C4Zr5 (space group R-3m), (10-11) slab, 8.6-Å-thick slab; DFT (r2SCAN); electron work function 3.26 eV
Rh3Ga (space group Pm-3m), (311) surface, 11.4 Å film; DFT (PBEsol); electron work function 4.88 eV
IrPtSi2Y (space group P4/nmm), (100) slab, 4.1-Å-thick slab; HSE12; electron work function 4.42 eV
FeB4 (space group Pnnm), (010) surface, 5.3 Å film; DFT (PBEsol); electron work function 5.91 eV
C2Nb2Ta (space group R-3m), (11-20) slab, 4.7-Å-thick slab; HSEsol+SOC; electron work function 3.55 eV
CrO4Pd (space group I41md), (110) slab, 6.7-Å-thick slab; DFT-LDA; electron work function 6.51 eV
TaPd2 (space group Immm), (100) surface, 5.7 Å film; r²SCAN+SOC; electron work function 4.38 eV
Pt8Sn (space group I4/mmm), (001) slab, 7.9-Å-thick slab; HSE12s; electron work function 5.37 eV